Computed values

LAK predicts that Ti5Te8 in C2/m (remark: doubtful: it includes the strain energy of another functional's geometry) has a formation energy of -0.7 eV/atom.

r2SCAN meta-GGA gives Sr3Mg2P4 in C2/m a shortest distance from Sr to its first shell of neighbours of 3.079 Å and a longest distance from Sr to its first shell of neighbours of 3.649 Å.

GGA-PBEsol gives GaAl2P3 in P3m1 an elastic Debye temperature of 490.2 K.

r2SCAN+D3(BJ) predicts that C2MgN2Se2 in P2_1/c has a calculated band gap of 3.3 eV.

RPA@r2SCAN gives Hf3B2N in P-3m1 (remark: doubtful: it includes the strain energy of another functional's geometry) a formation energy of -0.9 eV/atom.

r2SCAN meta-GGA predicts that BaMnAs2O8 in C2/m (remark: doubtful) has a hole mass (harmonic mean over directions) of 2.791 m_e.

HSE06+D3 predicts that C9H10As2 in P2_1 has a mean distance from the As site to its first shell of neighbours of 1.519 Å.

When unstrained GeSe2 (amorphous) is measured, the optical gap is 2.1 eV (298 K). evGW@r2SCAN gives GeSe2 in I-42d (biaxial ε_∥ = +2.4%, (001) plane) a calculated band gap of 3.4 eV.

BEEF-vdW predicts that WRuCoAl in Pmmm has a density of states within about 0.2 eV of the Fermi level of 0.462 states/eV per atom, a mean Fermi velocity of 4.275 10⁵ m/s, a spin polarisation near the Fermi level of 42.21 %, a largest spin moment on one atom of 1.261 μB, a magnetocrystalline anisotropy (positive for an easy axis) of 0.360 meV/atom and a magnetocrystalline anisotropy per volume (positive for an easy axis) of 4.315 MJ/m³.

PET-OMat-S (machine-learned potential) predicts that Sc4Ag2InAl in R-3m (remark: without LO-TO splitting) has a highest zone-center phonon of 263 cm-1.

GGA-PBEsol predicts that K5CuO2Te in P4/mmm (remark: without LO-TO splitting) has a highest zone-center phonon of 627 cm-1.

MACE-MPA-0 (machine-learned potential) predicts that Sr4Co5Pd3Sn2Ge6 in Fmm2 has a formation energy of -0.4 eV/atom.

As measured, FePt3 (disordered fcc, Fm-3m) has a saturation moment per atom of 1 μB (disordered by cold working, low temperature). HSEsol gives FePt3 in I4/mmm a magnetic moment of 1.2 μB/atom.

HSE06 hybrid DFT predicts that Ru2CoNiAl4 in P4mm has a volume of 12 Å³/atom.

sX-LDA predicts that C10H8Br2Cl2N2Pd in P-1 (at 0.5 GPa) has a calculated smallest direct gap of 3.792 eV and a hole mass (harmonic mean over directions) of 1.514 m_e.

rMS-RPBEl predicts that SnGeTe3 in P-31m has a density of states within about 0.2 eV of the Fermi level of 0.378 states/eV per atom.